r²SCAN+rVV10 run on rhombohedral BiAsTeSe2 (R3m) finished: total magnetic moment per atom = 0.00 μB/atom
r²SCAN+rVV10 run on Na4Li2PbO5 (I4mm) finished: total magnetic moment per atom = 0.00 μB/atom